DFT results

With HSE06+D3, we obtain for a two-dimensional structure of SSe₃Sn₂ (space group R3̄m) (1-layer) a CBM depth below vacuum of 5.11 eV.

Calculations on a (010) slab of bowieite (Rh₂S₃) (d_slab = 6.0 Å) with HSE06 yield a CBM depth below vacuum of 5.39 eV.

Calculations on Al₄As₃GaP₂ (100) (space group Imm2) (d_slab = 4.0 Å) with PBEsol yield a CBM depth below vacuum of 3.80 eV.

Calculations on the (010) surface of LiC2HO2 (space group P-1) (9.4 Å film) with PBEsol yield a CBM depth below vacuum of 3.31 eV.

Calculations on Mg₂O₃Zn (010) (space group Ama2) (d_slab = 7.9 Å) with MS1 yield a CBM depth below vacuum of 3.04 eV.

With r2SCAN, we obtain for Ag₂S₄SnTi (010) (space group Pmn2₁) (d_slab = 13.1 Å) a CBM depth below vacuum of 4.39 eV.

With PBEsol, we obtain for AcNaPb₂S₄ (100) (space group I4/mmm) (d_slab = 14.8 Å) a CBM depth below vacuum of 3.31 eV.

With mTASK, we obtain for monoclinic AlNbO₄ (110) (d_slab = 10.7 Å) a CBM depth below vacuum of 2.47 eV.

With LDA, we obtain for Ge₃Sn (110) (space group Pmm2) (H-terminated 10.6 Å slab) a CBM depth below vacuum of 3.48 eV.

With r2SCAN, we obtain for BaSe₂Te (001) (space group C2/c) (d_slab = 10.8 Å) a CBM depth below vacuum of 3.89 eV.

Calculations on N₂Sc₄Se₃ (010) (space group C2/m) (d_slab = 7.3 Å) with PBEsol yield a CBM depth below vacuum of 3.45 eV.

With PBEsol, we obtain for CoS₄Zr₂ (010) (space group Cm) (d_slab = 5.4 Å) a CBM depth below vacuum of 4.46 eV.

Calculations on a two-dimensional structure of InS₃Sc (space group Cmc2₁) (N = 2 layers) with HISS yield a CBM depth below vacuum of 4.06 eV.

With r2SCAN+D4, we obtain for Cd₂MgSTe₂ (112̄0) (space group P3m1) (d_slab = 11.0 Å) a CBM depth below vacuum of 3.83 eV.

With SG4, we obtain for CaNb₂O₆ (010) (space group C2/m) (d_slab = 5.7 Å) a CBM depth below vacuum of 2.90 eV.

Calculations on S₂Th (110) (space group Fm3̄m) (d_slab = 11.7 Å) with PBEsol yield a CBM depth below vacuum of 2.99 eV.

Calculations on the (100) surface of Cd2Zn3S4Se (space group Imm2) (5.9 Å film) with HSE06 yield a CBM depth below vacuum of 3.57 eV.

Calculations on the point defect V_Cl× in a sheet of CaCl₂O₄ (28-atom host supercell) with HISS (remark: doubtful) yield a CBM depth below vacuum of 1.93 eV.

With r2SCAN+rVV10, we obtain for the (010) surface of InGaNAs (space group Cm) (5.5 Å film) a CBM depth below vacuum of 4.34 eV.

Calculations on a two-dimensional structure of Br₇Nb₃S (space group P3m1) (N = 3 layers) with r2SCAN+D3(BJ) (remark: doubtful) yield a CBM depth below vacuum of 6.13 eV.

Calculations on a two-dimensional structure of I₂La₂Pb (space group P3̄m1) (N = 2 layers) with r2SCAN+rVV10 yield a CBM depth below vacuum of 4.08 eV.

Calculations on a two-dimensional structure of Ga₅InS₄Se₂ (space group Cm) (1-layer) with LAK (remark: doubtful) yield a CBM depth below vacuum of 3.58 eV.

With TASK, we obtain for a (001) thin film of Br₂Ga (t ≈ 10 Å, outermost Br atoms replaced with I) a CBM depth below vacuum of 3.00 eV.

With vdW-DF-cx, we obtain for Cu₃InO₂ (110) (space group Cmce) (d_slab = 4.6 Å) a CBM depth below vacuum of 3.52 eV.

Calculations on a two-dimensional structure of BrTl (space group Cmcm) (N = 4 layers) with HSE06 yield a CBM depth below vacuum of 2.59 eV.

With PBEsol, we obtain for the (110) surface of RbCrCl3 (space group C2/c) (12.0 Å film) (remark: not the ground state) a CBM depth below vacuum of 2.91 eV.

Calculations on a two-dimensional structure of I₂S₂Zr with r2SCAN+D3(BJ) yield a CBM depth below vacuum of 4.57 eV.

Calculations on Ca₂MgS₃ (112̄0) (space group P3̄m1) (d_slab = 9.7 Å) with HISS yield a CBM depth below vacuum of 1.93 eV.

Calculations on HgKSe (001) (space group C2/m) (d_slab = 14.5 Å) with r2SCAN yield a CBM depth below vacuum of 2.37 eV.

With r2SCAN, we obtain for GeN₂Sr (001) (space group P2₁/c) (d_slab = 5.2 Å) a CBM depth below vacuum of 1.74 eV.

With LDA, we obtain for GeHgRb₂Se₄ (001) (space group I4̄2m) (d_slab = 6.9 Å) a CBM depth below vacuum of 5.31 eV.

Calculations on BeS₃Te₂Zn₄ (112̄0) (space group R3m) (d_slab = 7.9 Å) with EV93 yield a CBM depth below vacuum of 2.81 eV.